Computed values

CHGNet 0.3.0+D3(BJ) (machine-learned potential) gives MoSSe (P-6m2) (-1.6% uniaxial strain along [1-100]) an E(ε) − E(0) of 1.796 meV atom⁻¹ and a uniaxial tensile stress (negative in compression) of -1.952 GPa.

PET-OMAD-S (machine-learned potential) gives a sheet of BiSbTe3 (+3% biaxial strain in its plane) an E(ε) − E(0) of 10.22 meV atom⁻¹ and an average in-plane stress (tensile positive) of 1.629 N/m.

DFT (PBEsol) gives Mo4GaSe8 (F-43m) (-1.6% biaxial strain in the (001) plane) an E(ε) − E(0) of 5.489 meV atom⁻¹ and a mean in-plane stress σ∥ (positive = tensile) of -2.721 GPa.

MACE-MPA-0 (machine-learned potential) gives MgNiO₂ (R3̄m) (+1.2% biaxial strain in the (0001) plane) an E(ε) − E(0) of 3.212 meV atom⁻¹ and a mean in-plane stress σ∥ (positive = tensile) of 4.379 GPa.

DFT (PBE) gives CaLaAlO4 (I4mm) (+3% biaxial strain in the (110) plane, other dimensions held) an E(ε) − E(0) of 22.29 meV atom⁻¹ and a mean in-plane stress σ∥ (positive = tensile) of 9.236 GPa.

SevenNet-l3i5 (machine-learned potential) gives Sn₂Ge₅Si (P3m1) (-1.6% biaxial strain in the (0001) plane) an E(ε) − E(0) of 3.705 meV atom⁻¹ and a mean in-plane stress σ∥ (positive = tensile) of -1.450 GPa.

MACE-MPA-0 (machine-learned potential) predicts that HfWTe₈ (P422) (-2.25% biaxial strain in the (001) plane, other dimensions held) has an E(ε) − E(0) of 10.30 meV atom⁻¹ and a mean in-plane stress σ∥ (positive = tensile) of -2.596 GPa.

PET-OMat-S (machine-learned potential) gives MnGeO4 (Cmmm) (+2% biaxial strain in the (001) plane, other dimensions held) an E(ε) − E(0) of 9.341 meV atom⁻¹ and a mean in-plane stress σ∥ (positive = tensile) of 7.137 GPa.

DFT (PBEsol) predicts that NdRh₃C (Pm3̄m) (+1.5% biaxial strain in the (001) plane, other dimensions held) has an E(ε) − E(0) of 9.010 meV atom⁻¹ and a mean in-plane stress σ∥ (positive = tensile) of 6.536 GPa.

LDA+U predicts that Li2NiMn3O8 (R-3m) (+1% biaxial strain in the (0001) plane) (remark: not the ground state; doubtful: it includes the strain energy of another functional's geometry) has an E(ε) − E(0) of 6.862 meV atom⁻¹.

PET-OMat-S (machine-learned potential) predicts that wurtzite GaSb (P63mc) (+2% biaxial strain in the (10-10) plane, other dimensions held) has an E(ε) − E(0) of 7.476 meV atom⁻¹ and a mean in-plane stress σ∥ (positive = tensile) of 1.906 GPa.

PET-MAD-S 1.6 (machine-learned potential) predicts that a sheet of GaSe (+1% uniaxial strain along a shortest lattice vector) has an E(ε) − E(0) of 0.667 meV atom⁻¹ and a σ2D (uniaxial, tensile positive) of 0.697 N/m.